crystal  space group  case  theory  result  experimental value
hexagonal GaTe  P63/mmc  -  r2SCAN+rVV10  mass per unit volume 5.38 g/cm³; signed distance to the hull of all other phases (positive above) -83 meV/atom; atomization energy per atom 3.18 eV per atom  GaTe (monoclinic, C2/m): density 5.44 g/cm³
monoclinic La2Hf3O9  C2/m, monoclinic  -  r2SCAN+rVV10  mass per unit volume 7.86 g/cm³; signed distance to the hull of all other phases (positive above) 99 meV/atom; atomization energy per atom 7.66 eV per atom  -
monoclinic Sr2Zn3(PO4)2(TeO3)2  P21/c, monoclinic  -  r2SCAN+rVV10  mass per unit volume 4.92 g/cm³; signed distance to the hull of all other phases (positive above) -11 meV/atom; atomization energy per atom 4.88 eV per atom  -
rhombohedral Ni7Cu3  R-3m, rhombohedral  -  DFT (PBEsol)  mass per unit volume 9.39 g/cm³; signed distance to the hull of all other phases (positive above) 7 meV/atom; density of states at the Fermi level 1.27 per eV per atom  -
orthorhombic RaPd2Sb  Pnma, orthorhombic  -  r2SCAN meta-GGA  mass per unit volume 9.25 g/cm³; signed distance to the hull of all other phases (positive above) 19 meV/atom; atomization energy per atom 3.78 eV per atom; density of states at the Fermi level 0.28 per eV per atom  -
monoclinic Y7Cu16RhO32  C2, monoclinic  -  r2SCAN+U  mass per unit volume 6.22 g/cm³; signed distance to the hull of all other phases (positive above) 37 meV/atom  -
cubic Zr16CrAs15  Im-3m, cubic  -  r2SCAN meta-GGA  mass per unit volume 6.71 g/cm³; signed distance to the hull of all other phases (positive above) 123 meV/atom; atomization energy per atom 5.45 eV per atom; density of states at the Fermi level 0.48 per eV per atom  -
rhombohedral KTaWO6  R3m, rhombohedral  -  r2SCAN meta-GGA  mass per unit volume 6.93 g/cm³; signed distance to the hull of all other phases (positive above) 52 meV/atom; atomization energy per atom 6.39 eV per atom  -
HfTi2O6  Pbcn  -  r2SCAN meta-GGA  mass per unit volume 6.55 g/cm³; signed distance to the hull of all other phases (positive above) 9 meV/atom; atomization energy per atom 7.12 eV per atom  -
rhombohedral CaAl2As2O7  R32, rhombohedral  -  r2SCAN meta-GGA  mass per unit volume 3.41 g/cm³; signed distance to the hull of all other phases (positive above) 18 meV/atom; atomization energy per atom 5.41 eV per atom  -
monoclinic Gd12Nb3AsO28  C2/m, monoclinic  -  r2SCAN meta-GGA  mass per unit volume 7.54 g/cm³; signed distance to the hull of all other phases (positive above) 10 meV/atom; atomization energy per atom 6.83 eV per atom  -
monoclinic Bi3SbSe3  P21/m, monoclinic  -  r2SCAN+rVV10  mass per unit volume 7.31 g/cm³; signed distance to the hull of all other phases (positive above) 80 meV/atom; atomization energy per atom 2.89 eV per atom  -
Lu2V2O7  P-1  -  r2SCAN+U  mass per unit volume 6.10 g/cm³; signed distance to the hull of all other phases (positive above) 58 meV/atom  -
monoclinic KInO  C2/m, monoclinic  -  optB86b-vdW  mass per unit volume 4.19 g/cm³; signed distance to the hull of all other phases (positive above) 17 meV/atom  -
CsFe(SO4)2  P-3  -  r2SCAN+U  mass per unit volume 3.43 g/cm³; signed distance to the hull of all other phases (positive above) -42 meV/atom  -
Cu3InTe4  I-42m  -  r2SCAN+rVV10  mass per unit volume 6.28 g/cm³; signed distance to the hull of all other phases (positive above) 9 meV/atom; atomization energy per atom 3.32 eV per atom; density of states at the Fermi level 0.59 per eV per atom  -
monoclinic Sr3AlGe2  C2/m, monoclinic  -  r2SCAN meta-GGA  mass per unit volume 3.80 g/cm³; signed distance to the hull of all other phases (positive above) 92 meV/atom; atomization energy per atom 3.33 eV per atom; density of states at the Fermi level 0.43 per eV per atom  -
tetragonal Pd2SeS  P-4m2, tetragonal  -  r2SCAN meta-GGA  mass per unit volume 6.62 g/cm³; signed distance to the hull of all other phases (positive above) 35 meV/atom; atomization energy per atom 3.82 eV per atom; density of states at the Fermi level 0.15 per eV per atom  -
Gd2Sn2O7  Fd-3m  -  r2SCAN meta-GGA  mass per unit volume 7.66 g/cm³; signed distance to the hull of all other phases (positive above) -91 meV/atom; atomization energy per atom 5.91 eV per atom  -
Tl2Ca3O6  Pbam  -  r2SCAN meta-GGA  mass per unit volume 6.68 g/cm³; signed distance to the hull of all other phases (positive above) -2 meV/atom; atomization energy per atom 4.63 eV per atom  -
monoclinic Mg3FeO4  C2/m, monoclinic  -  r2SCAN+U+rVV10  mass per unit volume 4.22 g/cm³; signed distance to the hull of all other phases (positive above) 9 meV/atom  -
orthorhombic CuSe  Cmcm, orthorhombic  -  r2SCAN+rVV10  mass per unit volume 6.12 g/cm³; signed distance to the hull of all other phases (positive above) 19 meV/atom; atomization energy per atom 3.59 eV per atom; density of states at the Fermi level 0.30 per eV per atom  CuSe (P63/mmc): density 5.99 g/cm³ (298 K), cohesive energy 603 kJ/mol, or 3.12 eV per atom (heats of formation)
monoclinic MnSnI4  C2/m, monoclinic  -  r2SCAN+rVV10  mass per unit volume 5.05 g/cm³; signed distance to the hull of all other phases (positive above) 17 meV/atom; atomization energy per atom 2.77 eV per atom  -
monoclinic Sc2Mo  P21/m, monoclinic  spin polarisation off  r2SCAN meta-GGA  mass per unit volume 4.98 g/cm³; atomization energy per atom 4.37 eV per atom; density of states at the Fermi level 1.143 per eV per atom  -
hexagonal BaAgP  P63/mmc, hexagonal  -  r2SCAN meta-GGA  mass per unit volume 5.84 g/cm³; signed distance to the hull of all other phases (positive above) -64 meV/atom; atomization energy per atom 3.65 eV per atom  -
cubic Zr12Cu12P  F-43m, cubic  spin polarisation off  r2SCAN meta-GGA  mass per unit volume 7.41 g/cm³; atomization energy per atom 4.93 eV per atom; density of states at the Fermi level 1.074 per eV per atom  -
LuNiGa2  Cmcm  -  r2SCAN meta-GGA  mass per unit volume 9.55 g/cm³; signed distance to the hull of all other phases (positive above) -43 meV/atom; atomization energy per atom 4.35 eV per atom; density of states at the Fermi level 0.33 per eV per atom  -
cubic perovskite SrTiO3  -  -  r2SCAN+rVV10  mass per unit volume 5.14 g/cm³; signed distance to the hull of all other phases (positive above) -53 meV/atom; atomization energy per atom 6.61 eV per atom  density 5.13 g/cm³ (specific gravity)
orthorhombic GeIrTe  Pbca, orthorhombic  -  r2SCAN meta-GGA  mass per unit volume 10.88 g/cm³; atomization energy per atom 4.66 eV per atom  -
monoclinic Pd6CuSn2  C2/m, monoclinic  -  r2SCAN meta-GGA  mass per unit volume 11.08 g/cm³; signed distance to the hull of all other phases (positive above) 26 meV/atom; atomization energy per atom 4.31 eV per atom; density of states at the Fermi level 0.36 per eV per atom  -
B2 PdBe  Pm-3m  -  DFT-LDA  mass per unit volume 8.99 g/cm³; signed distance to the hull of all other phases (positive above) -53 meV/atom; density of states at the Fermi level 0.46 per eV per atom  density 8.54 g/cm³ (X-ray density)
Mg5Rh14B10  Fmmm  -  r2SCAN meta-GGA  mass per unit volume 7.61 g/cm³; signed distance to the hull of all other phases (positive above) 35 meV/atom; atomization energy per atom 5.56 eV per atom; density of states at the Fermi level 0.18 per eV per atom  -